formula; space group; system; method; remark; result
antiferrodistortive strontium titanate; -; substitutional zinc on the titanium site, charge -1, spin 1/2, about C1 symmetry, nucleus: O with 2 Ti at 1.89 to 2.08 Å and 3 Sr at 2.70 to 2.79 Å, 5.1 Å from the atom with the most spin; r2SCAN on HSE06 geometries; "this charge is never the stable one; some of the distortion may be the host's own"; net spin on the atom (in its Voronoi cell) 0.050 electrons
clean Ti(0001); -; ordered monolayer of the thiol C10H5F17S (R-SH → RS* + ½ H2, R = 1H,1H,2H,2H-perfluorodecyl), 2.25 molecules per nm², 1 per cell; optB88-vdW on rev-vdW-DF2 geometries; "not checked against measurements; r2SCAN+rVV10's magnetism here may be an artefact; without spin, though the layer may be magnetic"; reaction energy per molecule (from the uncoated surface and the gas, negative if favourable) -4.05 eV
amorphous Si2N2O with 1.7 NH2, 3.4 OH and 3.4 NH per nm²; -; etch step (*N)(*O)2Si(NH2) + HCl(g) → (*N)(*O)2SiCl + NH3(g) (HCl replacing NH2), at the Si that starts bonded to O at 1.63, O at 1.64, N at 1.71 and N at 1.72 Å, whose 1.71 Å bond breaks, 1.18 nm² cell; HSE06-D3(BJ)//r2SCAN+rVV10; "r2SCAN+rVV10 missed its lab check on barriers; a higher saddle may lie on the way; a proton is already shared or passed in the adsorbed state; its edge-sharing tetrahedra may be unusually reactive; one patch of a glass that a learned potential made; one site of one small amorphous model; the saddle covers only a later part of the step; the surface is metastable, as it has a lower form"; activation barrier (from the adsorbed state) 0.70 eV
Sn diffusion along the coincidence interface of Cu(111) with Si-terminated 3C-SiC(111); -; matched at 13:9 surface cells, rotated by 13.9°, SiC strained by -1.4% and -1.4%; RPBE; "the same calculation in r2SCAN missed its lab check; an idealized interface"; "energy of the substitutional Sn above the most stable state of Sn there 0.00 eV; energy of the pair of substitutional Sn and a vacancy on Cu sites above the most stable state of Sn there 0.60 eV"
WO₃ in non-crystalline form; -; reaction W-O + HBr → W-Br + H-O of one molecule with one W-O bond, at one 1.7 Å bond picked for a low transition state, with the attacked W bonded to 4 O, and the leaving O to 1 W; rev-vdW-DF2 on r2SCAN+rVV10 geometries; "the same calculation in r2SCAN+rVV10 missed its lab check on reaction energies; a learned potential made the glass; other bonds change too; its cells are open ones, with large voids; the search is unsure in glasses with a metal; the molecule splits at another bond first; the attacked bond doesn't fully break"; reaction energy (from the free gas and the empty glass, negative if favourable) -1.12 eV
bare TiN(100); -; ordered monolayer of the phosphonic acid C11H26NO3P (R-PO(OH)2 → RPO3H* + ½ H2, R = 11-aminoundecyl), 3.74 molecules per nm², 1 per cell; BEEF-vdW on rev-vdW-DF2 geometries; "this kind of calculation missed its lab check; such changes were mostly too negative"; change in work function on coating -0.04 eV
TiSi₂O₆ in non-crystalline form; -; reaction Si-O + NH3 → Si-NH2 + H-O of one molecule with one Si-O bond, mean over 3 typical bonds; r2SCAN+rVV10; "barely checked against measurements; a learned potential made the glass; probably about 0.2 eV too low, to judge by coupled cluster on molecules; the search is unsure in glasses with a metal; at some sites the attacked bond doesn't fully break; includes the molecule's move from another atom, where it may react more easily"; activation barrier (from the molecule's lowest state beside the bond) 2.42 eV
α-quartz silica; P3₂21; substitutional bismuth on the silicon site, charge 0, spin 1/2, about C1 symmetry, nucleus: Bi with 4 O at 2.02 to 2.11 Å, part of the defect, 2.11 Å from the atom with the most spin; PBEsol on HSE06 geometries; -; net spin on the atom (in its Voronoi cell) 0.216 electrons